DFT results

Compound & Symmetry & Case & Functional & Remark & E_form [eV] \\
\hline
Al6 In1 Sb7 & R3m & neutral aluminum vacancy (site 6 of 6), 42-atom cell, μi = μi(pure element) & PBEsol & doubtful & 2.48 \\
Ag2 Ba1 Ge1 S4 & I222 & neutral germanium vacancy, 32-atom cell, μi = μi(pure element) & MACE-MPA-0+D3(BJ) (machine-learned potential) & - & 3.55 \\
Y8SiAs4S3 & R-3m & neutral As-on-S antisite, 32-atom cell, from the pure elements & r2SCAN & - & 1.10 \\
Ag6 As5 Ba2 & I4/mmm & neutral arsenic vacancy (site 1 of 3), 26-atom cell, μi = μi(pure element) & r²SCAN+SOC & doubtful: it includes the strain energy of another functional's geometry & 1.20 \\
FrNaH2 & P4/nmm & neutral Na vacancy, 32-atom cell, from the pure elements & r2SCAN & doubtful: the cell's symmetry or starting geometry may have kept it from a lower structure & 2.99 \\
BaPtBiO6 & P312 & neutral O vacancy, 27-atom cell, from the pure elements & optB86b-vdW & doubtful: it includes the strain energy of another functional's geometry & 1.39 \\
I1 Sb1 Zn1 & Cmcm & neutral iodine antisite on the zinc site, 30-atom cell, μi = μi(pure element) & rVV10 & - & 1.36 \\
Fe2CoPtB2 & Fmm2 & neutral Co-on-Pt antisite, 36-atom cell, from the pure elements & r2SCAN & - & -0.41 \\
C1 Si11 & P-4m2 & neutral carbon vacancy, 48-atom simulation cell, Si-rich chemical potentials & HSE06 & doubtful: it includes the strain energy of another functional's geometry & 2.43 \\
Au1 Cu2 La2 & P4/mbm & neutral gold vacancy, 30-atom cell, μi = μi(pure element) & HSE06 & doubtful: it includes the strain energy of another functional's geometry & 2.12 \\
Ge2 O7 Sn1 Zr1 & C2 & neutral tin interstitial, 33-atom cell, μi = μi(pure element) & r²SCAN+D3(BJ) & - & 3.68 \\
Al2 Ca1 Zn2 & I4/mmm & neutral calcium antisite on the aluminum site, 25-atom cell, μi = μi(pure element) & PET-MAD-S 1.6 (machine-learned potential) & - & 1.47 \\
Ga5 Ir1 Sc3 & P31m & neutral gallium vacancy (12-fold site), 27-atom cell, μi = μi(pure element) & r²SCAN+SOC & doubtful: it includes the strain energy of another functional's geometry & 2.61 \\
Al5 Co1 Cu1 Ni3 & P4mm & neutral nickel antisite on the copper site, 40-atom cell, μi = μi(pure element) & BEEF-vdW & doubtful: it includes the strain energy of another functional's geometry & -0.98 \\
B1 Hf3 Ni2 Rh3 & P-62m & neutral hafnium antisite on the rhodium site, 27-atom cell, μi = μi(pure element) & LDA & doubtful: it includes the strain energy of another functional's geometry & 1.48 \\
Al4 Ba2 Cu1 Ga3 & P-4m2 & neutral barium vacancy, 30-atom cell, μi = μi(pure element) & PET-OMat-S (machine-learned potential) & - & 2.82 \\
Ge2Si3 & I-4m2 & neutral Ge interstitial, 50-atom cell, Si-rich & r²SCAN+rVV10 & doubtful: it includes the strain energy of another functional's geometry & 4.46 \\
RbLaS2 & R-3m & neutral La vacancy, 28-atom cell, from the pure elements & r2SCAN & - & 10.96 \\
Mg3 Rh1 Sc4 & P4/mmm & neutral scandium vacancy (13-fold site), 32-atom cell, μi = μi(pure element) & r2SCAN & - & 1.99 \\
Be1 Cr1 La3 S7 & P63 & neutral sulfur vacancy (site 1 of 3), 24-atom cell, μi = μi(pure element) & HSE06 & not the ground state; doubtful: it includes the strain energy of another functional's geometry & 3.06 \\
C7 Hf1 Nb2 Ta4 & C2/m & neutral carbon vacancy (next to 2 Nb and 4 Ta), 28-atom cell, μi = μi(pure element) & r²SCAN-L & doubtful: it includes the strain energy of another functional's geometry & 0.73 \\
HfZrCr4 & F-43m & neutral Zr-on-Hf antisite, 24-atom cell, from the pure elements & LDA & doubtful: it includes the strain energy of another functional's geometry & 0.18 \\
Ag1 Br3 Mn1 & C2/m & neutral bromine vacancy (site 2 of 2), 30-atom cell, μi = μi(pure element) & r2SCAN & doubtful: it includes the strain energy of another functional's geometry & 3.25 \\
Cd2 Te5 Zn3 & Cm & neutral hydrogen in an interstitial position, 30-atom cell, μi = μi(pure element) & PBEsol & - & 1.85 \\